DFT results

We ran PBEsol on a neutral interstitial hydrogen atom in rock salt VC in Fm-3m (32-atom cell, V-rich) and found that its defect formation enthalpy ΔHf is 1.5 eV.

We ran MACE-MPA-0+D3(BJ) (machine-learned potential) on a neutral germanium monovacancy (site 3 of 3) in ZrGe3O8 in Pmmm (36-atom cell, from the pure elements) (remark: doubtful) and found that its defect formation enthalpy ΔHf is 10.2 eV.

When a neutral C vacancy (4-fold site) in Al6C3N2 in R-3m (33-atom cell, from the pure elements) is calculated with PBEsol+D3(BJ) (remark: doubtful: it includes the strain energy of another functional's geometry), the defect formation enthalpy ΔHf is 2.1 eV.

When a neutral aluminum-on-ruthenium antisite defect in RuCoAl2 in Fm-3m (32-atom cell, from the pure elements) is calculated with r2SCAN+rVV10 (remark: doubtful: it includes the strain energy of another functional's geometry), the defect formation enthalpy ΔHf is 1.2 eV.

When a neutral germanium-on-sulfur antisite defect in ordered GeS0.5Te0.5 in Pm (32-atom cell, from the pure elements) is calculated with PET-OMat-S (machine-learned potential), the defect formation enthalpy ΔHf is 1.3 eV.

We ran PET-OMat-S (machine-learned potential) on a neutral antimony monovacancy (next to 4 Ga) in Ga2AlSb3 in P3m1 (24-atom cell, from the pure elements) and found that its defect formation enthalpy ΔHf is 2.6 eV.

When a neutral Si vacancy in ε-FeSi in P213 (32-atom cell, Si-rich) is calculated with MACE-MPA-0 (machine-learned potential), the defect formation enthalpy ΔHf is 2.8 eV.

When a neutral sulfur-on-gallium antisite defect in a sheet of GaS (36-atom cell, Ga-rich) is calculated with vdW-DF2 (remark: doubtful: it includes the strain energy of another functional's geometry), the defect formation enthalpy ΔHf is 4.1 eV.

When a neutral S vacancy in PbSnSTe in R3m (28-atom cell, from the pure elements) is calculated with PBEsol, the defect formation enthalpy ΔHf is 2.0 eV.

We ran MACE-MPA-0 (machine-learned potential) on a neutral tin monovacancy in ordered Si0.5Ge0.375Sn0.125 in P3m1 (32-atom cell, from the pure elements) and found that its defect formation enthalpy ΔHf is 1.1 eV.

When a neutral lanthanum monovacancy in LaCo2Ge in R-3m (32-atom cell, from the pure elements) is calculated with MACE-MPA-0 (machine-learned potential), the defect formation enthalpy ΔHf is 3.4 eV.

We ran MACE-MPA-0+D3(BJ) (machine-learned potential) on a neutral indium monovacancy (site 2 of 2) in In2GaP3 in P3m1 (24-atom cell, from the pure elements) and found that its defect formation enthalpy ΔHf is 2.9 eV.

When a neutral germanium-on-molybdenum antisite defect in MoGeSi in Pnma (24-atom cell, from the pure elements) is calculated with SevenNet-0 (machine-learned potential) (remark: doubtful: it relaxed to a cell whose proportions differ from the given one's by over 8%), the defect formation enthalpy ΔHf is 2.1 eV.

We ran PBE+D3(BJ) on a neutral indium-on-sulfur antisite defect (site 2 of 3) in In2Ga6Se5S3 in P3m1 (48-atom cell, from the pure elements) and found that its defect formation enthalpy ΔHf is 3.1 eV.

We ran PW91 on a neutral oxygen monovacancy (site 3 of 3) in CaV2O6 in C2/m (27-atom cell, from the pure elements) (remark: doubtful: it includes the strain energy of another functional's geometry) and found that its defect formation enthalpy ΔHf is 4.5 eV.

When a neutral tantalum monovacancy (site 2 of 3) in ordered TaAs0.75P0.25 in C2 (32-atom cell, from the pure elements) is calculated with PBEsol (remark: doubtful: it includes the strain energy of another functional's geometry), the defect formation enthalpy ΔHf is 3.5 eV.

When a neutral selenium monovacancy in SnGeS2Se2 in C2/m (36-atom cell, from the pure elements) is calculated with rev-vdW-DF2, the defect formation enthalpy ΔHf is 1.0 eV.

When a neutral hafnium monovacancy in Hf2Ge in I4/mcm (24-atom cell, Hf-rich) is calculated with revPBE (remark: doubtful: it includes the strain energy of another functional's geometry), the defect formation enthalpy ΔHf is 3.7 eV.

We ran RPBE on a neutral oxygen monovacancy (next to 4 In) in CuIn5O8 in F-43m (28-atom cell, from the pure elements) and found that its defect formation enthalpy ΔHf is 3.5 eV.

When a neutral nitrogen monovacancy (site 6 of 6) in In5GaN6 in P3m1 (36-atom cell, from the pure elements) is calculated with MACE-MPA-0 (machine-learned potential), the defect formation enthalpy ΔHf is 1.1 eV.

We ran PBE on a neutral zirconium monovacancy (8-fold site) in ordered Zr0.75Ti0.25O2 in I-42m (24-atom cell, from the pure elements) (remark: doubtful: it includes the strain energy of another functional's geometry) and found that its defect formation enthalpy ΔHf is 16.2 eV.

We ran SevenNet-l3i5+D3(BJ) (machine-learned potential) on a neutral selenium monovacancy in 2H-WSe2 (under +0.8% of biaxial strain in the (0001) plane, 24-atom cell, Se-rich) and found that its defect formation enthalpy ΔHf is 2.8 eV.

We ran PBE on a neutral interstitial hydrogen atom in WGeSi in I4mm (27-atom cell, from the pure elements) (remark: doubtful: it includes the strain energy of another functional's geometry) and found that its defect formation enthalpy ΔHf is 1.4 eV.

We ran r2SCAN on a neutral potassium monovacancy (12-fold site) in K3NbO8 in I-42m (24-atom cell, from the pure elements) and found that its defect formation enthalpy ΔHf is 4.5 eV.

We ran PBEsol on a neutral aluminum monovacancy (site 2 of 2) in InAl2Sb3 in P3m1 (24-atom cell, from the pure elements) (remark: doubtful: it includes the strain energy of another functional's geometry) and found that its defect formation enthalpy ΔHf is 1.8 eV.

We ran WC on a neutral tin monovacancy in YAuSn in P6_3mc (36-atom cell, from the pure elements) (remark: doubtful: it includes the strain energy of another functional's geometry) and found that its defect formation enthalpy ΔHf is 3.2 eV.

We ran PET-OMat-S (machine-learned potential) on a neutral sulfur monovacancy (site 1 of 6) in ordered Hg0.5Cd0.5S in Cm (36-atom cell, from the pure elements) and found that its defect formation enthalpy ΔHf is 1.6 eV.

When a neutral Al vacancy (site 3 of 3) in InGa2Al3N6 in P3m1 (36-atom cell, from the pure elements) is calculated with PBEsol, the defect formation enthalpy ΔHf is 8.9 eV.

When a neutral O vacancy in Ti2SO in Imm2 (32-atom cell, from the pure elements) is calculated with PBEsol, the defect formation enthalpy ΔHf is 5.4 eV.

We ran LDA on a neutral oxygen monovacancy in AlInO3 in R3c (40-atom cell, from the pure elements) and found that its defect formation enthalpy ΔHf is 5.3 eV.

We ran PBE+D3(BJ) on a neutral sulfur monovacancy in TaMoS2Se2 in P-6m2 (24-atom cell, from the pure elements) and found that its defect formation enthalpy ΔHf is 3.2 eV.

We ran PBE on a neutral oxygen monovacancy (next to 1 Ti) in tetragonal perovskite PbTiO3 (30-atom cell, from the pure elements) (remark: doubtful: it includes the strain energy of another functional's geometry) and found that its defect formation enthalpy ΔHf is 4.9 eV.